Simulation summary

1. monoclinic HfO<sub>2</sub>, complex formed by a C atom occupying an O lattice site and a Lu atom occupying a Hf lattice site, q = 0, 3-coordinate O site, point group C1: r²SCAN C–O bond length at the defect 1.481 Å, net μ<sub>spin</sub> 1 Bohr magnetons
2. gaseous VI2⁺, triplet, cation of: vanadium diiodide: ωB97X-D3(BJ) harmonic wave number ν̃ of vibration 1 of 3 in order of increasing energy 58 cm-1, harmonic wave number ν̃ of vibration 2 of 3 in order of increasing energy 292 cm-1, harmonic wave number ν̃ of vibration 3 of 3 in order of increasing energy 378 cm-1
3. substitutional O_C in the Ti<sub>3</sub>AlC(001)-electrode/a-HfO<sub>2</sub>/Ti<sub>3</sub>AlC(001)-electrode stack, in the electrode, 2.0 Å from interface 1, coordinated by 6 Ti, 7.2×10¹³ cm⁻²: HSE06 (remark: one site in one model; run without spin) net Bader charge of the O atom -1.60 e
4. reaction Hf(cyclo[CCHCHCHCH])* → Hf* + cyclo[CCHCHCHCH]* on Hf/N-terminated HfN(100): r2SCAN+rVV10//rev-vdW-DF2 (remark: the same calculation in rev-vdW-DF2 missed its lab check; the program warned about an electronic state; DFT didn't follow the whole path) activation energy from the adsorbed reactant 1.97 eV
5. CH<sub>3</sub>CH(CH<sub>3</sub>)NCHCHNC(CH)CH<sub>3</sub> adsorbed on CoAl(110) exposing both Al and Co atoms: rev-vdW-DF2 (remark: this method missed its lab check) reaction energy to form it from the gases CH<sub>4</sub>, NH<sub>3</sub> and H<sub>2</sub> 6.14 eV
6. amorphous In-Ga-Zn oxide (In:Ga:Zn = 1:1:2), O atom (bonded to 3 In and 1 Zn; 2.89 Å from the defect) at an O vacancy (charge 0; the missing O was bonded to 2 In and 2 Zn; nearest metals Zn at 1.7 Å, In at 1.7 Å, In at 2.3 Å, Zn at 3.0 Å and Ga at 3.5 Å): LAK on r2SCAN geometries (remark: such values missed their lab check; a learned potential made the glass; the structure isn't a minimum in HSE06) ¹⁷O NMR quadrupolar coupling parameter C_Q 1.25 MHz
7. amorphous InGaZnO4 (cooled at 3 K/ps), Zn atom (bonded to 4 O at 1.92 to 2.06 Å), defect-free, quenched sample 2: LAK on r2SCAN geometries (remark: such values missed their lab check; a learned potential made the glass) ⁶⁷Zn C_Q -20.3 MHz
8. Ru(CH2CHCH2)(cod) adsorbed on Ru(0001), cod: 1,5-cyclooctadiene: RPBE//rev-vdW-DF2 (remark: the same calculation in rev-vdW-DF2 missed its lab check) ΔE<sub>f</sub> (vs. Ru(s), CH<sub>4</sub>(g), H<sub>2</sub>(g)) 13.25 eV